crystal & symmetry & case & method & remark & result \\
\hline
monolayer MoS2 on RhTe2 & - & - & r2SCAN+rVV10 with HSE06 band edges & this method failed a lab check: a barrier's change between two contacts, against spectra & n-type barrier height 0.781 eV; p-type barrier height 1.30 eV \\
Fm-3m Au(110) on P-4m2 AlInP2(100) [zincblende (110)] & - & - & r2SCAN+rVV10 & this method failed a lab check: work of separation & W_sep 1.58 J m⁻² \\
GaP(111)B/CdBr2(0001) [4H polytype] interface & - & - & r2SCAN+rVV10 & - & W_sep 0.239 J m⁻²; minimum distance across the interface d_min 2.68 Å; dipole potential step across the interface 0.759 eV \\
amorphous SiO2/HfO2 with a mixed-oxide dipole layer (75% Ac, 25% Ga) & - & - & DFT (r2SCAN) & a learned potential made the glass & thickness increase 3.02 Å; (E − E_crystalline oxide) per cation -0.549 eV \\
single-layer α-In2Se3 (octahedral In down)/Cu(111) & - & - & r2SCAN+rVV10 & - & unrelaxed interfacial cleavage energy 1.23 J m⁻²; sheet-to-surface distance 2.21 Å; contact work function 5.08 eV; vacuum level shift on adding the 2D layer -1.10 eV \\
AlSb(111)B/Mg4Nb2O9(0001) interface & - & - & r2SCAN+rVV10 & - & W_sep 1.57 J m⁻²; minimum distance across the interface d_min 1.80 Å; dipole potential step across the interface 2.63 eV \\
Cd2Ge2AsP3 & C2 & - & DFT (r2SCAN) & - & net spin moment 0.00 μB/atom \\
KHoS2(10-14) on top of tetragonal BaTiO3(210) & - & - & r2SCAN+rVV10 with HSE06 band edges & 4f levels left out & VBO (KHoS2 relative to BaTiO3) 0.948 eV; CBO (KHoS2 relative to BaTiO3) 0.844 eV \\
MgAg(111)/Ru(0001) interface & - & - & r2SCAN+rVV10 & - & W_sep 2.86 J m⁻²; minimum distance across the interface d_min 2.65 Å; work function of MgAg minus that of Ru -1.69 eV \\
CdTe(110)/LaVO4(001) interface & - & - & r2SCAN+rVV10 & - & W_sep 0.514 J m⁻²; minimum distance across the interface d_min 2.31 Å; dipole potential step across the interface 0.179 eV \\
vertical PtSe2/In2Se3-oct heterostructure of monolayers & - & - & r2SCAN+rVV10 & - & E_bind 14.0 meV/Å²; separation between the two sheets 3.44 Å; interlayer dipole step -0.0949 eV \\
GaGeO3 & P2_1/c & (10-1) surface plane & DFT (r2SCAN) & - & specific surface energy 0.55 J m⁻² \\
I4/mmm NbPd3(112) on I4/mmm TiAl3(112) & - & - & r2SCAN+rVV10 & - & W_sep 4.22 J m⁻²; minimum distance across the interface d_min 2.46 Å; work function of NbPd3 minus that of TiAl3 0.697 eV \\
CaF2(111) on top of Tl2PtCl6(111) & - & - & r2SCAN+rVV10 with HSE06 band edges & - & VBO (CaF2 relative to Tl2PtCl6) -2.02 eV; CBO (CaF2 relative to Tl2PtCl6) 4.91 eV \\
LaOBr(001)/YCuO2(11-20) interface & - & - & r2SCAN+rVV10 & - & W_sep 0.357 J m⁻²; minimum distance across the interface d_min 3.02 Å; dipole potential step across the interface -0.112 eV \\
Fm-3m Na2Te(110) on I41/amd TiO2(101) & - & - & r2SCAN+rVV10 & - & W_sep 0.698 J m⁻²; minimum distance across the interface d_min 2.22 Å; dipole potential step across the interface -0.719 eV \\